Simulation summary

S<sub>2</sub>Se<sub>4</sub>Ti<sub>2</sub>V (P3m1) / rev-vdW-DF2 / mean atomic volume 20.0 Å^3/atom
F<sub>2</sub>MoP<sub>2</sub>Pt (P3m1), at p = 1.5 GPa / rev-vdW-DF2 / cell length a 3.209 angstrom / unit cell dimension c 10.64 angstrom / crystal density 6.842 g/cm³ / nearest-neighbor distance averaged over all atoms 2.320 angstrom / ⟨d⟩ from the Mo site to its 6 NNs 2.343 angstrom
calcium cadmium zinc oxide (CaCd<sub>2</sub>ZnO<sub>4</sub>) (P3m1) / SevenNet-l3i5 (machine-learned potential) / mean atomic volume 16.1 Å^3/atom
yttrium manganese carbide (YMnC) (P4/nmm) / PBEsol / B<sub>0</sub> 110 GPa
C<sub>2</sub>Hf<sub>4</sub>N<sub>3</sub>Ti (R3m), under uniaxial strain of +1.5% in the [0001] direction, other dimensions fixed / r2SCAN / DOS within ~0.2 eV of E<sub>F</sub> 0.252 states/eV per atom / E<sub>strain</sub> 4.066 meV per atom / σ<sub>uniaxial</sub> (tensile > 0) 7.348 GPa
Ca2LaSiP (P4mm) / PBEsol+D3(BJ) / mean atomic volume 30.0 Å^3/atom
lanthanum yttrium oxide (LaYO<sub>3</sub>) (P3m1), +1.5% strain applied along the [0001] axis / PET-OMAD-S+D3(BJ) (machine-learned potential) (remark: without LO-TO splitting) / highest optical phonon frequency at Γ 472 cm-1
Al<sub>2</sub>AsInSb<sub>2</sub> (I-4m2) / PET-MAD-S 1.6 (machine-learned potential) / mean atomic volume 28.8 Å^3/atom